Relaxed structures from a DFT study of these cases:
- N on Si's site with added H near the interface of HfO2 on Si(001)
- N on Si's site near the interface of HfO2 on Si(001)

They can include metastable forms and reference structures, such as a clean host or a free molecule. Learned potentials proposed many of the starting structures, and made any amorphous part.

A periodic cell (H5Hf39NO90Si103), relaxed in r2SCAN:
238
Lattice="10.8885 0 0 0 10.8885 0 -0.3885 -0.5417 31.6355" pbc="T T T"
O 1.375 9.307 0.164
O 1.254 4.103 0.278
Si 7.68 8.338 0.385
Si 0.205 10.435 0.415
Si 5.4 10.669 0.43
Si 2.464 3.022 0.546
Si 7.508 3.136 0.734
Si 5.896 4.935 0.739
Si 0.036 5.137 0.657
Si 2.426 8.158 0.677
Si 1.296 1.252 1.706
Si 9.376 9.423 1.709
Si 6.593 1.288 1.828
Si 9.374 3.971 1.925
Si 4.029 4.068 1.927
Si 6.777 6.744 1.931
Si 3.978 9.419 1.862
Si 1.179 6.702 1.985
Si 8.06 10.823 3.11
Si 10.789 2.563 3.163
Si 5.324 8.064 3.24
Si 10.673 8.103 3.238
Si 2.597 10.781 3.188
Si 5.277 2.607 3.262
Si 2.633 5.399 3.281
Si 8.176 5.429 3.317
Si 9.415 1.251 4.537
Si 6.725 4.007 4.523
Si 6.716 9.458 4.521
Si 3.938 1.218 4.571
Si 1.249 3.981 4.559
Si 1.207 9.415 4.607
Si 3.949 6.749 4.651
Si 9.493 6.754 4.744
Si 5.34 -0.1 5.907
Si 10.744 -0.07 5.947
Si 2.591 2.582 5.876
Si 8.064 2.641 5.893
Si 5.376 5.353 5.877
Si 8.019 8.122 5.963
Si 0.012 5.364 6.07
Si 2.552 8.024 6.064
Si 4.098 3.853 7.124
Si 1.192 1.349 7.289
Si 6.711 1.262 7.258
Si 9.376 4.043 7.264
Si 6.616 6.767 7.289
Si 3.919 9.494 7.271
Si 9.373 9.48 7.317
Si 1.305 6.659 7.68
H 3.262 4.69 8.001
Si 2.55 -0.02 8.619
Si 5.361 2.602 8.616
Si -0.069 2.833 8.642
Si 8.01 5.429 8.612
Si 5.124 8.028 8.635
Si 8.019 -0.055 8.679
Si 10.694 8.143 8.713
N 2.103 5.868 9.128
Si 6.613 4.099 9.944
Si 1.27 4.429 9.931
Si 3.547 6.689 9.927
Si 3.872 1.367 9.976
Si 9.388 1.439 9.989
Si 9.294 6.796 10.044
Si 6.513 9.465 9.996
Si 1.172 9.56 10.008
Si 5.136 5.41 11.249
Si 10.719 0.061 11.335
Si 2.534 2.843 11.27
Si 7.987 2.792 11.324
Si 5.186 -0.004 11.359
Si 10.674 5.478 11.423
Si 7.874 8.127 11.357
Si 2.498 8.202 11.384
Si 6.557 1.453 12.6
Si 9.307 9.54 12.565
Si 1.167 1.45 12.709
Si 3.906 4.065 12.722
Si 6.495 6.757 12.719
Si 9.319 4.097 12.78
Si 1.186 6.829 12.752
Si 3.845 9.534 12.778
Si 7.951 0.081 13.801
Si 10.629 8.206 13.96
Si 2.498 0.058 14.134
Si 5.245 2.721 14.112
Si 7.91 5.417 14.145
Si 2.609 5.453 14.09
Si 5.165 8.119 14.126
Si -0.161 2.779 14.152
Si 6.643 9.621 15.134
Si 9.21 1.36 15.287
Si 9.399 6.802 15.38
Si 1.08 9.493 15.394
Si 3.927 1.341 15.544
Si 1.276 4.132 15.513
Si 6.555 4.061 15.584
Si 3.88 6.764 15.637
Si 8.071 8.38 16.424
Si 10.291 -0.245 16.55
Si 1.933 7.678 16.629
Si 5.515 0.014 16.733
Si 0.284 5.911 16.695
Si 7.646 2.332 16.768
Si 2.88 2.995 16.883
Si 5.11 5.239 17.099
O 9.147 9.518 17.187
O 6.6 1.142 17.299
O 6.939 7.689 17.323
O 3.999 4.051 17.561
O 10.562 0.452 18.018
H 8.337 2.873 17.965
H 2.113 8.111 18.034
O 4.973 9.925 17.954
O -0.052 5.458 18.211
O 2.331 2.339 18.278
O 5.713 5.778 18.527
Hf 5.954 8.02 19.04
Hf 9.211 10.244 19.305
O 7.704 8.992 19.406
Hf 0.979 1.413 19.457
O 1.653 10.311 19.537
O 3.885 7.905 19.573
Hf 3.657 10.016 19.697
O 10.561 2.858 19.779
O 8.56 6.164 19.848
O 8.064 0.909 19.878
O 4.31 1.078 19.934
O 5.958 3.027 20.028
Hf 10.101 4.877 19.96
Hf 3.924 3.184 20.204
O 10.1 8.758 20.304
Hf 6.814 4.97 20.441
O 2.465 4.575 20.483
O 8.491 3.791 20.65
O 5.474 9.74 20.612
O 6.501 7.142 20.748
O 10.469 0.394 20.781
Hf 6.228 0.912 20.772
O 2.069 1.986 21.065
O 4.801 5.073 21.051
Hf 3.323 6.631 21.135
Hf 8.37 7.862 21.174
Hf 9.195 2.026 21.378
O 0.331 5.29 21.541
Hf 0.843 9.593 21.476
O 1.508 7.659 21.579
O 2.935 10.084 21.629
O 7.614 9.902 21.888
O 7.299 1.953 22.182
O 4.035 2.892 22.236
Hf 1.648 3.822 22.283
O 4.405 7.685 22.328
O 9.13 6.364 22.42
O 6.891 4.954 22.492
O 5.235 0.479 22.643
O -0.239 2.836 22.562
Hf 3.189 0.877 22.744
Hf 5.691 9.123 22.753
O 3.027 5.447 22.933
O 10.178 8.75 22.854
Hf 0.153 6.777 23.002
Hf 5.009 4.539 23.221
O 1.067 -0.233 23.262
O 7.407 7.972 23.251
O 9.207 0.78 23.405
O 2.029 2.27 23.678
Hf 8.613 9.763 23.723
Hf 7.833 6.015 24.021
Hf 0.2 1.489 24.091
Hf 6.788 1.498 24.099
O 0.86 5.051 24.061
O 1.637 7.74 24.349
O 5.975 3.252 24.399
O 6.667 10.366 24.433
O 3.305 -0.24 24.495
O 5.726 5.999 24.518
O 9.935 6.663 24.844
O 4.968 8.594 24.758
Hf 2.617 6.003 24.953
O 3.663 4.249 25.091
O 8.548 4.423 25.22
Hf 1.664 9.586 25.271
O 0.258 2.867 25.547
O 5.137 1.344 25.605
O 8.861 9.619 25.712
O 0.727 0.407 25.796
O 7.997 1.519 25.773
Hf 10.519 4.809 25.773
O 7.655 7.047 25.847
Hf 4.794 10.28 25.898
Hf 5.679 7.261 26.106
Hf 4.393 3.006 26.407
O 3.668 6.827 26.5
O 1.416 5.664 26.551
Hf 9.414 7.774 26.578
O 0.351 8.718 26.735
O 3.064 9.489 26.788
Hf 7.81 3.288 26.862
O 5.953 4.189 26.904
O 6.237 9.2 27.055
Hf 8.019 -0.134 27.324
Hf 0.492 1.826 27.367
O 2.523 2.696 27.352
O 9.789 3.381 27.366
O 9.9 5.993 27.519
O 9.832 0.494 27.878
O 4.507 0.32 27.952
O 7.11 1.698 28.034
Hf 2.349 6.656 28.131
O 6.132 6.728 28.12
O 8.903 8.897 28.226
O 1.45 0.213 28.553
O 3.692 5.28 28.704
Hf -0.055 9.718 28.696
O 4.752 2.95 28.779
O 7.842 4.322 28.754
Hf 3.141 9.919 28.812
Hf 5.872 4.886 28.897
Hf 10.104 4.62 29.029
O 1.658 8.452 28.999
O 0.545 2.965 29.104
O 6.95 -0.45 29.2
Hf 2.523 3.605 29.173
O 1.214 5.355 29.186
Hf 6.391 8.469 29.192
Hf 5.645 1.159 29.291
O 4.404 8.438 29.251
O 7.522 7.322 30.489
O 10.246 10.208 30.538
O 4.46 -0.058 30.662
O 2.816 2.381 30.736
O 5.415 4.854 30.825
H 7.338 2.277 30.888
O 9.816 5.082 30.934
H 2.657 6.926 31.147
O 6.13 8.978 31.579

A periodic cell (H5Hf39NO90Si103), relaxed in r2SCAN:
238
Lattice="10.8885 0 0 0 10.8885 0 -0.3885 -0.5417 31.6355" pbc="T T T"
O 1.368 9.312 0.165
O 1.247 4.11 0.275
Si 7.673 8.343 0.386
Si 0.2 10.443 0.415
Si 5.392 10.672 0.431
Si 2.457 3.031 0.547
Si 7.497 3.141 0.737
Si 5.885 4.94 0.739
Si 0.028 5.142 0.657
Si 2.42 8.165 0.679
Si 1.288 1.261 1.704
Si 9.367 9.432 1.706
Si 6.579 1.296 1.833
Si 9.365 3.975 1.926
Si 4.02 4.075 1.932
Si 6.765 6.751 1.927
Si 3.971 9.427 1.867
Si 1.173 6.706 1.984
Si 8.051 10.83 3.11
Si 10.782 2.568 3.166
Si 5.317 8.069 3.243
Si 10.666 8.11 3.23
Si 2.596 10.804 3.187
Si 5.265 2.616 3.271
Si 2.624 5.407 3.285
Si 8.154 5.429 3.313
Si 9.403 1.259 4.539
Si 6.698 4.023 4.539
Si 6.706 9.468 4.525
Si 3.919 1.245 4.589
Si 1.248 3.978 4.564
Si 1.199 9.434 4.587
Si 3.95 6.749 4.655
Si 9.473 6.761 4.724
Si 5.332 -0.082 5.907
Si 10.74 -0.065 5.941
Si 2.61 2.631 5.917
Si 8.046 2.647 5.893
Si 5.328 5.331 5.918
Si -0.017 5.364 6.043
Si 2.552 8.053 6.035
Si 8.012 8.125 5.959
Si 3.995 3.955 7.237
Si 6.692 1.279 7.269
Si 1.193 1.353 7.276
Si 9.365 4.045 7.263
Si 6.61 6.763 7.275
Si 3.916 9.504 7.27
Si 9.381 9.471 7.312
Si 1.272 6.694 7.592
H 2.882 5.08 8.369
Si 2.549 -0.011 8.616
Si 5.321 2.641 8.597
Si -0.095 2.804 8.631
Si 8 5.429 8.61
Si 5.151 8.052 8.624
Si 8.019 -0.056 8.664
Si 10.703 8.134 8.723
N 2.231 5.74 8.998
Si 6.611 4.088 9.941
Si 3.881 1.368 9.973
Si 9.379 1.421 9.988
Si 1.233 4.336 9.958
Si 3.635 6.723 9.953
Si 9.291 6.791 10.038
Si 6.529 9.472 9.993
Si 1.175 9.563 10.002
Si 10.719 0.054 11.335
Si 2.539 2.812 11.29
Si 7.987 2.784 11.318
Si 5.164 5.403 11.268
Si 5.192 -0.008 11.353
Si 10.684 5.486 11.412
Si 7.881 8.125 11.356
Si 2.486 8.189 11.372
Si 6.561 1.447 12.599
Si 9.312 9.533 12.568
Si 1.172 1.426 12.72
Si 3.908 4.061 12.722
Si 6.516 6.75 12.73
Si 9.335 4.085 12.768
Si 1.191 6.821 12.757
Si 3.856 9.515 12.764
Si 7.955 0.075 13.801
Si 10.634 8.199 13.963
Si 2.508 0.034 14.133
Si 5.249 2.715 14.11
Si 2.614 5.446 14.092
Si 7.93 5.405 14.144
Si 5.174 8.11 14.125
Si -0.154 2.769 14.151
Si 6.648 9.616 15.134
Si 9.215 1.354 15.287
Si 9.408 6.794 15.384
Si 1.086 9.482 15.399
Si 3.932 1.33 15.54
Si 1.279 4.124 15.512
Si 6.563 4.054 15.581
Si 3.886 6.757 15.637
Si 8.076 8.373 16.424
Si 10.296 -0.251 16.55
Si 1.939 7.668 16.633
Si 5.52 0.008 16.733
Si 0.291 5.902 16.699
Si 7.651 2.325 16.767
Si 2.884 2.985 16.879
Si 5.117 5.231 17.096
O 9.152 9.512 17.186
O 6.606 1.136 17.299
O 6.943 7.682 17.323
O 4.006 4.041 17.551
O 10.565 0.447 18.018
H 8.342 2.867 17.964
H 2.119 8.099 18.039
O 4.976 9.92 17.953
O -0.047 5.45 18.213
O 2.331 2.332 18.271
O 5.714 5.771 18.525
Hf 5.957 8.017 19.041
Hf 9.214 10.242 19.306
O 7.707 8.99 19.404
Hf 0.983 1.411 19.458
O 1.656 10.308 19.537
O 3.889 7.903 19.573
Hf 3.661 10.015 19.699
O 10.564 2.855 19.779
O 8.564 6.161 19.848
O 8.068 0.908 19.878
O 4.316 1.076 19.932
O 5.964 3.025 20.03
Hf 10.104 4.873 19.964
Hf 3.93 3.181 20.211
O 10.102 8.756 20.305
Hf 6.819 4.967 20.444
O 2.47 4.572 20.483
O 5.478 9.737 20.613
O 8.496 3.788 20.654
O 6.504 7.138 20.746
O 10.472 0.391 20.781
Hf 6.233 0.907 20.774
O 2.074 1.984 21.064
O 4.805 5.071 21.053
Hf 3.326 6.629 21.138
Hf 8.372 7.861 21.174
Hf 9.199 2.022 21.38
O 0.335 5.289 21.543
Hf 0.847 9.592 21.478
O 1.512 7.658 21.58
O 2.939 10.082 21.63
O 7.617 9.903 21.887
O 7.302 1.95 22.184
O 4.039 2.89 22.24
Hf 1.652 3.822 22.285
O 4.41 7.683 22.329
O 9.134 6.364 22.42
O 6.896 4.954 22.494
O 5.236 0.477 22.644
O -0.235 2.835 22.561
Hf 3.19 0.875 22.748
Hf 5.693 9.123 22.756
O 3.03 5.446 22.935
O 10.183 8.751 22.856
Hf 0.157 6.777 23.004
Hf 5.012 4.54 23.225
O 7.41 7.972 23.249
O 1.073 -0.23 23.261
O 9.213 0.779 23.404
O 2.032 2.271 23.68
Hf 8.617 9.764 23.724
Hf 7.837 6.016 24.023
Hf 0.203 1.49 24.093
Hf 6.79 1.498 24.101
O 0.862 5.051 24.062
O 1.64 7.741 24.35
O 5.979 3.253 24.4
O 6.671 10.365 24.433
O 3.307 -0.24 24.497
O 5.73 6 24.519
O 9.937 6.664 24.844
O 4.97 8.595 24.76
Hf 2.62 6.003 24.956
O 3.667 4.25 25.094
O 8.55 4.424 25.222
Hf 1.665 9.586 25.275
O 0.26 2.868 25.548
O 5.139 1.344 25.607
O 8.864 9.621 25.712
O 0.729 0.408 25.797
O 8 1.52 25.773
Hf 10.522 4.81 25.775
O 7.657 7.05 25.846
Hf 4.793 10.28 25.902
Hf 5.682 7.263 26.108
Hf 4.394 3.006 26.411
O 3.67 6.83 26.5
O 1.418 5.667 26.554
Hf 9.417 7.776 26.58
O 0.353 8.718 26.736
O 3.064 9.492 26.791
Hf 7.812 3.289 26.863
O 5.955 4.189 26.905
O 6.237 9.201 27.057
Hf 8.021 -0.134 27.325
Hf 0.494 1.828 27.369
O 2.524 2.697 27.354
O 9.79 3.384 27.367
O 9.901 5.995 27.519
O 9.833 0.497 27.878
O 4.508 0.321 27.954
O 7.111 1.698 28.033
Hf 2.353 6.662 28.134
O 6.134 6.729 28.12
O 8.906 8.899 28.226
O 1.45 0.217 28.555
O 3.694 5.282 28.701
Hf -0.055 9.721 28.699
O 4.753 2.95 28.778
O 7.843 4.322 28.755
Hf 3.141 9.924 28.818
Hf 5.874 4.887 28.898
Hf 10.107 4.623 29.03
O 1.656 8.457 29.002
O 0.547 2.969 29.104
O 6.95 -0.449 29.201
Hf 2.524 3.609 29.174
O 1.216 5.36 29.187
O 4.397 8.433 29.245
Hf 6.385 8.47 29.194
Hf 5.648 1.161 29.293
O 7.516 7.326 30.491
O 10.243 10.216 30.537
O 4.453 -0.06 30.659
O 2.814 2.389 30.739
O 5.408 4.855 30.823
H 7.321 2.277 30.89
O 9.811 5.088 30.933
H 2.652 6.935 31.148
O 6.122 8.982 31.576

A periodic cell (H5Hf39NO90Si103), relaxed in r2SCAN:
238
Lattice="10.8885 0 0 0 10.8885 0 -0.3885 -0.5417 31.6355" pbc="T T T"
O 1.291 9.284 0.158
O 1.102 4.05 0.319
Si 7.607 8.351 0.397
Si 0.137 10.429 0.403
Si 5.331 10.689 0.435
Si 2.361 3.022 0.558
Si 7.393 3.149 0.741
Si 5.787 4.948 0.722
Si 10.813 5.137 0.669
Si 2.365 8.17 0.695
Si 1.205 1.24 1.703
Si 9.3 9.439 1.704
Si 6.496 1.31 1.86
Si 3.931 4.073 1.925
Si 6.658 6.76 1.911
Si 3.895 9.467 1.885
Si 9.229 3.991 1.954
Si 1.106 6.695 1.967
Si 10.664 2.539 3.126
Si 7.975 10.828 3.114
Si 5.25 8.096 3.239
Si 10.595 8.095 3.207
Si 2.51 10.825 3.223
Si 5.162 2.627 3.292
Si 2.545 5.398 3.279
Si 7.971 5.426 3.347
Si 9.308 1.253 4.55
Si 1.128 3.948 4.491
Si 6.636 9.485 4.546
Si 3.839 1.274 4.643
Si 6.516 4.03 4.641
Si 3.878 6.768 4.622
Si 1.129 9.408 4.581
Si 9.342 6.768 4.668
Si 5.249 -0.081 5.94
Si 2.438 2.638 5.932
Si 7.933 2.64 5.902
Si 10.701 5.308 5.903
Si 10.657 10.777 5.918
Si 5.135 5.4 6.048
Si 2.503 8.029 6.017
Si 7.951 8.126 5.966
Si 9.297 4.002 7.247
Si 1.116 1.257 7.271
Si 6.565 1.335 7.307
Si 6.579 6.781 7.321
Si 3.896 9.443 7.305
Si 9.362 9.427 7.333
Si 3.604 4.087 7.367
Si 1.232 6.468 7.361
N 2.217 5.074 8.329
Si 2.538 -0.05 8.617
Si 10.691 2.679 8.589
Si 7.989 5.413 8.608
Si 8.009 -0.01 8.671
Si 5.161 2.756 8.666
Si -0.106 8.013 8.67
Si 5.277 8.156 8.71
H 2.85 5.705 8.963
Si 1.254 4.116 9.751
Si 3.881 1.306 10.002
Si 9.378 1.366 10.01
Si 6.623 4.099 9.98
Si 9.34 6.748 10.015
Si 1.23 9.465 9.995
Si 6.637 9.526 10.021
Si 4.002 6.844 10.128
Si -0.107 0.002 11.316
Si 2.575 2.782 11.274
Si 8.026 2.773 11.323
Si -0.06 5.441 11.281
Si 5.252 -0.013 11.38
Si 5.351 5.465 11.406
Si 7.968 8.113 11.358
Si 2.629 8.195 11.397
Si 6.604 1.455 12.622
Si 9.381 9.516 12.579
Si 1.224 1.404 12.717
Si 3.966 4.072 12.694
Si 9.443 4.089 12.714
Si 1.28 6.797 12.696
Si 6.68 6.756 12.826
Si 3.909 9.538 12.81
Si 8.01 0.067 13.799
Si -0.17 8.163 13.938
Si 5.287 2.728 14.116
Si -0.096 2.76 14.137
Si 2.671 5.436 14.079
Si 5.253 8.114 14.135
Si 2.571 0.055 14.164
Si 8.082 5.399 14.177
Si 6.71 9.62 15.15
Si 9.272 1.35 15.279
Si 9.515 6.793 15.415
Si 1.15 9.465 15.386
Si 1.339 4.123 15.51
Si 3.987 1.345 15.567
Si 6.64 4.055 15.569
Si 3.957 6.752 15.62
Si 8.142 8.365 16.423
Si 10.356 -0.26 16.539
Si 2.027 7.672 16.631
Si 5.578 0.011 16.744
Si 0.386 5.908 16.721
Si 7.708 2.32 16.764
Si 2.942 2.998 16.893
Si 5.184 5.235 17.086
O 9.209 9.512 17.187
O 6.665 1.136 17.314
O 7.009 7.676 17.323
O 4.069 4.054 17.555
O 10.619 0.45 18.005
H 8.406 2.869 17.954
H 2.218 8.126 18.027
O 5.03 9.917 17.961
O 0.035 5.458 18.234
O 2.391 2.365 18.302
O 5.772 5.777 18.52
Hf 5.998 8.017 19.027
Hf 9.252 10.248 19.292
O 7.738 9.002 19.404
Hf 1.017 1.416 19.45
O 1.69 10.312 19.534
O 3.927 7.898 19.572
Hf 3.693 10.008 19.696
O 10.594 2.857 19.774
O 8.601 6.169 19.842
O 8.1 0.908 19.872
O 4.343 1.072 19.932
O 5.987 3.026 20.025
Hf 10.138 4.878 19.959
Hf 3.953 3.18 20.194
O 10.132 8.761 20.296
Hf 6.845 4.972 20.433
O 2.491 4.569 20.484
O 8.521 3.792 20.642
O 5.503 9.737 20.618
O 6.537 7.144 20.739
O 10.503 0.396 20.771
Hf 6.262 0.905 20.765
O 4.828 5.073 21.041
O 2.097 1.978 21.068
Hf 3.35 6.627 21.131
Hf 8.402 7.867 21.168
Hf 9.224 2.026 21.367
O 0.358 5.289 21.544
Hf 0.872 9.593 21.47
O 1.532 7.658 21.578
O 2.966 10.081 21.629
O 7.633 9.912 21.89
O 7.327 1.952 22.172
O 4.058 2.893 22.233
Hf 1.676 3.819 22.282
O 4.435 7.676 22.324
O 9.15 6.364 22.416
O 6.913 4.962 22.484
O 5.259 0.486 22.641
O -0.212 2.833 22.555
Hf 3.213 0.88 22.738
Hf 5.711 9.123 22.749
O 10.192 8.749 22.847
O 3.049 5.443 22.933
Hf 0.173 6.777 23
Hf 5.034 4.536 23.215
O 7.426 7.975 23.247
O 1.083 -0.238 23.258
O 9.228 0.782 23.405
O 2.052 2.268 23.681
Hf 8.631 9.766 23.72
Hf 7.846 6.021 24.014
Hf 0.22 1.487 24.085
Hf 6.799 1.498 24.083
O 0.872 5.048 24.061
O 1.648 7.733 24.349
O 6.021 3.261 24.384
O 6.677 10.364 24.436
O 3.312 -0.245 24.487
O 5.735 5.999 24.513
O 9.943 6.662 24.84
O 4.975 8.595 24.752
Hf 2.627 5.99 24.951
O 3.676 4.237 25.094
O 8.55 4.427 25.216
Hf 1.669 9.583 25.263
O 0.256 2.864 25.544
O 5.13 1.354 25.584
O 8.868 9.618 25.71
O 0.732 0.404 25.794
O 7.996 1.513 25.77
Hf 10.52 4.806 25.769
O 7.657 7.049 25.844
Hf 4.799 10.285 25.886
Hf 5.679 7.261 26.096
Hf 4.368 2.989 26.422
O 3.665 6.833 26.494
O 1.417 5.655 26.551
Hf 9.417 7.773 26.573
O 0.356 8.713 26.733
Hf 7.794 3.287 26.842
O 3.066 9.493 26.78
O 5.93 4.175 26.907
O 6.236 9.201 27.053
Hf 8.013 -0.139 27.316
Hf 0.476 1.823 27.363
O 2.505 2.689 27.355
O 9.771 3.378 27.358
O 9.899 5.991 27.515
O 4.504 0.327 27.938
O 9.824 0.49 27.872
O 7.1 1.696 28.026
Hf 2.335 6.659 28.122
O 6.12 6.726 28.113
O 8.902 8.892 28.221
O 1.439 0.217 28.555
O 7.824 4.321 28.743
O 3.674 5.277 28.678
Hf -0.064 9.715 28.694
O 4.729 2.942 28.793
Hf 3.13 9.929 28.798
Hf 5.856 4.884 28.888
Hf 10.085 4.617 29.023
O 1.65 8.458 29
O 0.526 2.972 29.096
O 6.941 -0.454 29.202
Hf 2.502 3.612 29.17
O 1.2 5.361 29.198
O 4.387 8.442 29.246
Hf 6.366 8.47 29.18
Hf 5.644 1.158 29.286
O 7.465 7.335 30.505
O 10.205 10.218 30.523
O 4.421 -0.041 30.654
O 2.735 2.415 30.759
O 5.341 4.86 30.806
H 7.232 2.266 30.899
O 9.744 5.072 30.925
H 2.643 6.953 31.181
O 6.067 8.999 31.603

A periodic cell (H5Hf39NO90Si103, charge +1, net moment 1 μB), relaxed in r2SCAN:
238
Lattice="10.8885 0 0 0 10.8885 0 -0.3885 -0.5417 31.6355" pbc="T T T"
O 1.374 9.326 0.17
O 1.226 4.109 0.302
Si 7.68 8.366 0.391
Si 0.199 10.45 0.407
Si 5.41 10.704 0.44
Si 2.448 3.04 0.547
Si 7.502 3.157 0.741
Si 5.889 4.954 0.733
Si 0.016 5.156 0.655
Si 2.431 8.184 0.678
Si 1.282 1.271 1.702
Si 9.373 9.448 1.712
Si 6.59 1.318 1.85
Si 9.354 3.995 1.939
Si 4.021 4.087 1.922
Si 6.765 6.768 1.924
Si 3.976 9.457 1.867
Si 1.175 6.722 1.971
Si 8.058 -0.043 3.116
Si 10.773 2.577 3.159
Si 5.32 8.093 3.234
Si 10.671 8.121 3.225
Si 2.589 10.819 3.188
Si 5.262 2.637 3.272
Si 2.625 5.419 3.269
Si 8.147 5.453 3.322
Si 9.403 1.272 4.545
Si 1.236 4.001 4.54
Si 6.699 4.029 4.545
Si 6.71 9.484 4.525
Si 3.927 1.258 4.589
Si 3.94 6.776 4.632
Si 1.198 9.447 4.586
Si 9.475 6.781 4.724
Si 5.332 -0.073 5.91
Si 10.737 -0.059 5.941
Si 2.554 2.622 5.899
Si 8.047 2.659 5.9
Si 5.348 5.403 5.902
Si -0.025 5.366 6.032
Si 2.559 8.072 6.027
Si 8.018 8.144 5.958
Si 4.125 3.837 7.1
Si 1.185 1.34 7.294
Si 6.7 1.28 7.269
Si 9.37 4.05 7.267
Si 6.634 6.787 7.294
Si 3.922 9.51 7.273
Si 9.388 9.477 7.316
Si 1.279 6.695 7.564
H 2.886 5.084 8.372
Si 2.554 -0.016 8.622
Si -0.102 2.797 8.634
Si 8.015 5.434 8.615
Si 5.165 8.069 8.629
Si 8.025 -0.053 8.678
Si 5.343 2.628 8.65
Si 10.712 8.133 8.725
N 2.276 5.703 8.968
Si 3.874 1.354 9.993
Si 9.382 1.418 10.002
Si 6.633 4.104 9.959
Si 1.238 4.309 9.968
Si 3.67 6.725 9.962
Si 9.302 6.792 10.045
Si 6.54 9.477 10.01
Si 1.183 9.559 10.007
Si 10.726 0.048 11.343
Si 2.547 2.801 11.313
Si 7.995 2.782 11.333
Si 5.181 5.401 11.29
Si 5.2 -0.01 11.369
Si 10.694 5.485 11.415
Si 7.891 8.124 11.367
Si 2.493 8.184 11.375
Si 6.565 1.449 12.612
Si 9.318 9.533 12.578
Si 1.172 1.417 12.735
Si 3.915 4.061 12.736
Si 6.53 6.754 12.746
Si 9.345 4.083 12.775
Si 1.2 6.817 12.762
Si 3.863 9.508 12.772
Si 7.96 0.075 13.81
Si 10.64 8.196 13.968
Si 2.513 0.026 14.14
Si 5.255 2.714 14.122
Si 2.619 5.445 14.1
Si 5.179 8.108 14.136
Si -0.151 2.765 14.161
Si 7.94 5.402 14.154
Si 6.652 9.616 15.14
Si 9.217 1.352 15.296
Si 9.413 6.793 15.391
Si 1.09 9.475 15.406
Si 3.935 1.326 15.542
Si 1.282 4.122 15.514
Si 6.57 4.053 15.589
Si 3.89 6.756 15.644
Si 8.075 8.369 16.432
Si 10.298 -0.257 16.556
Si 1.943 7.663 16.64
Si 5.52 0.006 16.739
Si 0.295 5.898 16.704
Si 7.654 2.323 16.779
Si 2.883 2.979 16.879
Si 5.117 5.228 17.099
O 9.154 9.506 17.183
O 6.605 1.135 17.299
O 6.936 7.676 17.317
O 4.005 4.037 17.536
O 4.97 9.916 17.947
O 10.564 0.444 18.017
H 8.347 2.864 17.974
H 2.122 8.096 18.044
O -0.046 5.442 18.212
O 2.325 2.323 18.262
O 5.71 5.768 18.525
Hf 5.954 8.011 19.047
Hf 9.214 10.238 19.309
O 7.707 8.984 19.398
Hf 0.982 1.407 19.463
O 1.652 10.301 19.532
O 3.885 7.896 19.568
Hf 3.655 10.009 19.7
O 10.561 2.85 19.777
O 8.559 6.155 19.841
O 8.067 0.904 19.873
O 4.316 1.068 19.929
O 5.965 3.021 20.022
Hf 10.099 4.867 19.966
Hf 3.934 3.174 20.223
O 10.101 8.749 20.301
Hf 6.817 4.959 20.447
O 2.469 4.562 20.482
O 5.476 9.725 20.605
O 8.494 3.784 20.658
O 6.502 7.133 20.747
O 10.471 0.386 20.78
Hf 6.232 0.895 20.771
O 2.077 1.978 21.065
O 4.804 5.062 21.055
Hf 3.321 6.62 21.135
Hf 8.373 7.855 21.171
Hf 9.194 2.015 21.381
O 0.333 5.284 21.54
Hf 0.843 9.584 21.476
O 1.508 7.651 21.578
O 2.934 10.077 21.628
O 7.613 9.9 21.881
O 7.294 1.944 22.178
O 4.047 2.876 22.245
Hf 1.645 3.816 22.285
O 4.404 7.677 22.324
O 9.129 6.356 22.413
O 6.893 4.946 22.494
O 5.234 0.462 22.64
O -0.238 2.829 22.559
Hf 3.188 0.867 22.748
O 10.175 8.743 22.849
Hf 5.69 9.113 22.751
O 3.027 5.438 22.932
Hf 0.151 6.771 23
Hf 5.011 4.531 23.227
O 7.408 7.969 23.247
O 1.066 -0.243 23.264
O 9.207 0.776 23.398
O 2.027 2.263 23.677
Hf 8.612 9.76 23.718
Hf 7.83 6.013 24.018
Hf 0.199 1.482 24.09
Hf 6.783 1.494 24.094
O 0.856 5.044 24.057
O 1.631 7.732 24.348
O 5.99 3.255 24.41
O 6.667 10.361 24.436
O 3.299 -0.252 24.494
O 5.721 5.998 24.514
O 9.929 6.66 24.839
O 4.966 8.589 24.754
Hf 2.613 5.994 24.948
O 3.661 4.24 25.087
O 8.543 4.421 25.212
Hf 1.658 9.579 25.266
O 0.251 2.86 25.545
O 5.126 1.341 25.588
O 8.866 9.617 25.707
O 0.724 0.4 25.797
O 7.996 1.517 25.766
Hf 10.511 4.802 25.766
O 7.647 7.042 25.847
Hf 4.795 10.277 25.889
Hf 5.671 7.256 26.103
Hf 4.383 2.999 26.406
O 1.407 5.65 26.544
O 3.658 6.821 26.497
Hf 9.407 7.769 26.573
O 0.35 8.708 26.742
Hf 7.795 3.292 26.847
O 3.065 9.478 26.784
O 5.936 4.193 26.903
O 6.236 9.202 27.051
Hf 8.015 -0.128 27.31
O 2.513 2.695 27.349
Hf 0.483 1.823 27.364
O 9.774 3.376 27.361
O 9.894 5.988 27.513
O 4.498 0.328 27.94
O 9.827 0.489 27.875
O 7.101 1.705 28.019
Hf 2.319 6.648 28.117
O 6.117 6.735 28.122
O 8.893 8.892 28.222
O 1.442 0.211 28.554
O 7.828 4.328 28.747
O 3.673 5.289 28.706
Hf -0.062 9.714 28.688
O 4.738 2.956 28.781
Hf 3.134 9.915 28.79
Hf 5.858 4.891 28.888
Hf 10.084 4.615 29.021
O 1.66 8.447 29
O 0.532 2.965 29.102
O 6.953 -0.437 29.192
Hf 2.509 3.61 29.164
O 1.195 5.354 29.189
Hf 6.407 8.481 29.178
Hf 5.638 1.164 29.276
O 4.43 8.486 29.288
O 7.525 7.348 30.502
O 10.235 10.212 30.534
O 4.483 -0.005 30.688
O 2.797 2.402 30.742
O 5.406 4.868 30.823
H 7.351 2.287 30.905
O 9.792 5.082 30.933
H 2.677 6.955 31.156
O 6.143 9.015 31.613
